Calculated properties

1. Al3In2P2As3 [C2], neutral antisite As on the Al sublattice (As_Al) (site 2 of 2), 30-site supercell, all Δμ = 0 relative to the elemental phases: r2SCAN formation energy E_f 2.83 eV
2. NbS2H [R3m], two-dimensional (2D) nanosheet, layer count 2: r2SCAN+D3(BJ) E_vac − E_VBM 6.48 eV